DFT (PBE) predicts that Li2Nb3B4O3 (P-3m1, no. 164) has a mass density of 5.21 g/cc, a cohesion energy of 6.27 eV per atom and a DOS at the Fermi level of 0.26 per eV per atom.
DFT (r2SCAN) gives ZnVO3 (Pnma, no. 62) a mass density of 4.74 g/cc, a formation energy ΔEcp relative to the most competing phases of 36 meV/atom and a cohesion energy of 5.14 eV per atom.